First-principles data

When a neutral Al-on-Sb antisite (site 4 of 6) in In6AlPSb6 (space group P1) (28-atom cell, from the pure elements) is calculated with MACE-MPA-0 (machine-learned potential), the energy of formation is 1.2 eV. When monoclinic BiSc2SbTe6 (space group Pm) is calculated with SevenNet-0+D3(BJ) (machine-learned potential), the enthalpy of formation is -0.7 eV/atom. We ran DFT (LDA) on a sheet of YGaI4 (space group C2/m) (3 layers) and found that its cleaving energy is 0.2 J m-2. We ran r2SCAN+rVV10 on tetragonal VZr4N4 (101) (space group I4/m) (7.6 Å thick) and found that its work function Φ is 3.4 eV. When substitutional Fe on the Zr site in pyrochlore Zr2La2O7 (1/8 substitution) is calculated with PBEsol+DMFT, the long-time d-shell moment in the paramagnet (maximum over sites) is 3.901 Bohr magnetons and the max. d-shell μ_inst is 4.013 Bohr magnetons. We ran DFT-r2SCAN on substitutional K on the Rb site in orthorhombic Rb2AsH (space group Cmcm) (1/16 substitution) and found that its cell length a is 8.490 angstrom, its unit-cell parameter b is 7.966 angstrom, its length of lattice vector c is 8.487 angstrom, its mean dopant-site bond length (CN = 2) is 3.012 angstrom and its volume change per atom is -0.779 %. We ran DFT-PBEsol on a neutral Hf vacancy (next to 2 C and 4 N) in Hf3ZrC2N2 (space group C2/m) (32-atom cell) and found that its D(E) averaged from about 0.4 eV below to about 0.4 eV above E_F is 0.173 states/eV per atom. We ran SevenNet-0 (machine-learned potential) on Lu substituting for Y in YTaN2 (space group P63/mmc) (1 in 8) and found that its substitutional energy is -0.6 eV. When substitutional Ir on the Co site in cubic CoRuHfSc (space group F-43m) (1/8 substitution) is calculated with BLYP (remark: doubtful), the total spin magnetic moment of the cell is 1.586 Bohr magnetons. When orthorhombic RhMoP (010) (space group Pnma) (7.8 Å thick) is calculated with SG4, the work function Φ is 4.6 eV. We ran optB88-vdW on substitutional Au on the Co site in tetragonal Al5CoSc (space group P4/mmm) (1/4 substitution) and found that its D(E) averaged from about 0.4 eV below to about 0.4 eV above E_F is 0.324 states/eV per atom. When orthorhombic BiNbTi6 (space group Amm2) is calculated with OFR2, the D(E) averaged from about 0.4 eV below to about 0.4 eV above E_F is 1.216 states/eV per atom. When monoclinic Pt3Si (space group C2/m) is calculated with HISS, the D(E) averaged from about 0.4 eV below to about 0.4 eV above E_F is 0.183 states/eV per atom. When the (110) surface of HfTiMnRh (space group P4mm) (10.9 Å film) is calculated with DFT-r2SCAN (remark: doubtful), the surface energy σ is 2.1 J m-2. We ran DFT-PBEsol on Mg4ZrTiO8 (space group P-1) and found that its enthalpy of formation is -2.9 eV/atom. We ran DFT-HSE06 on monoclinic Sn3Bi2LaO6Br3 (space group Cm) and found that its ρ is 6.833 g/cm^3, its average nearest-neighbor distance is 2.451 angstrom, its cell length a is 12.95 angstrom, its unit-cell parameter b is 5.586 angstrom, its length of lattice vector c is 10.56 angstrom and its interaxial angle β in the conventional cell is 127.4 °. When orthorhombic ordered TiI2.5Br0.5 (space group Amm2) is calculated with DFT (LDA) (remark: doubtful: it includes the strain energy of another functional's geometry), the enthalpy of formation is -1.3 eV/atom. When Cu3Ge (space group P63/mmc) is calculated with vdW-DF2 (remark: doubtful: it includes the strain energy of another functional's geometry), the enthalpy of formation is 0.2 eV/atom. We ran DFT-r2SCAN on Mn substituting for Cu in CaCuSn (space group P4/nmm) (1 in 8) and found that its cell length a is 4.490 angstrom, its length of lattice vector c is 6.987 angstrom, its mean dopant-site bond length (CN = 4) is 2.738 angstrom and its volume change per atom is 1.153 %. When the (110) surface of BeO (space group F-43m) (13.4 Å film) is calculated with DFT-HSE06, the calculated energy band gap is 7.4 eV. As measured, bulk BeO (P63mc) has a band gap of 10.59 eV (ground-state structure, not zinc-blende; at Γ). We ran DFT-HSE06 on substitutional Ni on the Pt site (next to 1 Mg and 11 Pt) in tetragonal Pt8Mg (space group I4/mmm) (1/24 substitution) (remark: doubtful: it includes the strain energy of another functional's geometry) and found that its substitutional energy is 0.5 eV. We ran LAK on monoclinic RhSb3Se4S4 (space group C2/m) (remark: doubtful: it includes the strain energy of another functional's geometry) and found that its enthalpy of formation is -0.2 eV/atom. We ran PET-OMat-S (machine-learned potential) on orthorhombic FeLa3C3 (space group Cmcm) and found that its V/N is 19 Å3/atom. When triclinic Hg4Cd4TeS7 (space group P1) is calculated with DFT-HSE06, the ρ is 6.193 g/cm^3, the average nearest-neighbor distance is 2.569 angstrom, the cell length a is 7.339 angstrom, the unit-cell parameter b is 7.341 angstrom, the length of lattice vector c is 8.471 angstrom and the average distance between S and its 4 nearest neighbours is 2.572 angstrom. We ran DFT (LDA) on Cd substituting for Mg (10-fold site) in Mg5YPt (space group Cmcm) (1 in 30) and found that its D(E) averaged from about 0.4 eV below to about 0.4 eV above E_F is 0.486 states/eV per atom. We ran PBEsol+SOC on a (0001) film of Fe2Co3 (about 8 Å thick ({111} on the underlying cubic axes), with Ni for the outermost Co) and found that its D(E) averaged from about 0.2 eV below to about 0.2 eV above E_F is 0.945 states/eV per atom, its largest atomic spin magnetic moment is 2.761 Bohr magnetons and its maximum absolute site-resolved orbital moment m_orb is 0.070 Bohr magnetons. We ran optB88-vdW on a neutral Ag vacancy (13-fold site) in Mg5Ag5Zn2 (space group C2/m) (36-atom cell, from the pure elements) (remark: doubtful: it includes the strain energy of another functional's geometry) and found that its energy of formation is 0.7 eV. When a (001) film of MnGaSn (about 12 Å thick, with In for the outermost Sn) is calculated with TASK (remark: doubtful), the work function Φ is 4.2 eV. We ran DFT-HSE06 on Cd substituting for Bi (site 1 of 2) in SrBi2O4 (space group C2/m) (1 in 8) and found that its calculated HOMO-LUMO energy gap ΔE_HL is 1.711 eV, its total spin magnetic moment of the cell is 1 Bohr magnetons and its largest atomic spin magnetic moment is 0.659 Bohr magnetons. We ran r2SCAN+SOC on Ru substituting for Mg in AlB2-type MgB2 (space group P6/mmm) (1 in 18) and found that its D(E) averaged from about 0.4 eV below to about 0.4 eV above E_F is 0.215 states/eV per atom. We ran mBEEF on a neutral La vacancy in LaMn2Al2C (space group P4/mmm) (24-atom cell) and found that its D(E) averaged from about 0.4 eV below to about 0.4 eV above E_F is 0.573 states/eV per atom, its degree of spin polarisation around E_F is 9.49 % and its largest atomic spin magnetic moment is 2.752 Bohr magnetons. When AlHf2N MAX phase (11-20) (7.9 Å thick) is calculated with r2SCAN+SOC (remark: doubtful: it includes the strain energy of another functional's geometry), the surface energy σ is 2.2 J m-2.